Calculations on Nb1 S8 W3 (No. 25) ((010)-plane biaxial strain: -0.5%) with GFN1-xTB (tight binding) yield a density of states within about 0.4 eV of the Fermi level of 0.307 states/eV per atom, an energy relative to the unstrained cell of 0.452 meV/atom and a mean in-plane stress, positive in tension of -1.047 GPa.
With DFT (r2SCAN), we obtain for Hf3CN2 (C2/m) (C2/m order with 39% unlike pairs) a density of states within about 0.4 eV of the Fermi level of 0.236 states/eV per atom and an energy relative to the C2/m order with 44% unlike pairs of 6.894 meV/atom.
Calculations on Na1 Tl1 (No. 65) with rSCAN yield a density of states within about 0.4 eV of the Fermi level of 0.483 states/eV per atom.
Calculations on Ag9 Pd5 (No. 156) with DFT (PBEsol) (remark: doubtful) yield a density of states within about 0.4 eV of the Fermi level of 0.613 states/eV per atom.
Calculations on S8 Ti5 (No. 12) ((001)-plane biaxial strain: +2.4%) with DFT (r2SCAN) yield a density of states within about 0.4 eV of the Fermi level of 0.577 states/eV per atom, an energy relative to the unstrained cell of 9.177 meV/atom and a mean in-plane stress, positive in tension of 3.486 GPa.
With DFT (PBE), we obtain for BaSr2Ru3O9 (P4/mmm) (-2% uniaxial strain along [100]) a density of states within about 0.4 eV of the Fermi level of 0.547 states/eV per atom, a spin polarisation near the Fermi level of -3.66 % and a largest spin moment on one atom of 1.393 μB.
Calculations on filled skutterudite LaFe₄Sb₁₂ (ε_biax = +2.25% in the (111) plane, all other strains zero) with DFT (PBE) yield a density of states within about 0.4 eV of the Fermi level of 0.362 states/eV per atom, a spin polarisation near the Fermi level of -49.50 % and a largest spin moment on one atom of 0.421 μB.
Calculations on Pb4 Si1 Sn1 (No. 156) (at a pressure of 3 GPa) with DFT (PBE) yield a density of states within about 0.4 eV of the Fermi level of 0.273 states/eV per atom.